Calculations on the RuOF₄/H₂ thermal ALD process for Ru on Ru(0001) (doses: 10 Pa for 2 s then 100 Pa for 10 s, with 5 s purges) with a mean-field microkinetic model on optB88-vdW//rev-vdW-DF2 (worse than guessing on published processes) (remark: this model missed its lab check; the window has gaps) yield a highest temperature of the ALD window, scanned from 50 to 400 °C of 400 °C.
Calculations on molybdenum deposition on the (110) face of Mo by thermal ALD cycles of (η⁵-C5H5)Mo(CO)2(NO)/O₂/H₂ (doses: 10 Pa for 2 s then 100 Pa for 10 s then 100 Pa for 10 s, with 5 s purges) with a mean-field microkinetic model on RPBE//rev-vdW-DF2 (worse than guessing on published processes) (remark: this model missed its lab check; the model has no sink for the precursor's carbon, so any that stays limits growth; no sign that the precursor is stable; saturation is unsure, as dense layers rebuild the surface) yield a highest temperature of the ALD window, scanned from 50 to 400 °C of 400 °C.
Calculations on thermal ALD of Rh on Rh(111) from Rh(CH2CHCH2)(CO)2, then H2O2 (doses: 10 Pa for 2 s then 100 Pa for 10 s, with 5 s purges) with a mean-field microkinetic model on optB88-vdW//rev-vdW-DF2 (worse than guessing on published processes) (remark: this model missed its lab check; depends on steps whose barriers are unknown; the model has no sink for the precursor's carbon, so any that stays limits growth; no sign that the precursor is stable) yield a highest temperature of the ALD window, scanned from 50 to 400 °C of 225 °C.
With a mean-field microkinetic model on r2SCAN+rVV10//rev-vdW-DF2 (worse than guessing on published processes), we obtain for thermal atomic layer deposition of iridium on Ir(111) from iridium acetylacetonate (Ir(acac)3) and N₂O (doses: 10 Pa for 2 s then 100 Pa for 10 s, with 5 s purges, acac: acetylacetonate) (remark: this model missed its lab check; the model has no sink for the precursor's carbon, so any that stays limits growth; no sign that the precursor is stable) a highest temperature of the ALD window, scanned from 50 to 400 °C of 400 °C.